Computed values

Formula  Space group  System  Functional  Remark  Result  experiment
ZrCo2  Fd-3m  Ni substituting for Co, 1 in 16  PBEsol  -  ΔE_sub -0.13 eV  -
ZrNb2CN2  Immm, No. 71  (010) slab, 4.5 Å film  r²SCAN  -  workfunction 2.80 eV  -
Hf4C3N  Pm-3m, No. 221  neutral C vacancy, 32-atom cell, from the pure elements  LAK  doubtful: it includes the strain energy of another functional's geometry  formation enthalpy 1.83 eV  -
R-niobium pentoxide  C2/m, No. 12  (100) slab, 6.4 Å film  PBEsol  -  conduction band minimum below the vacuum level 4.03 eV  Nb2O5 (phase not stated): electron affinity 4.25 eV (from conduction band minimum versus vacuum)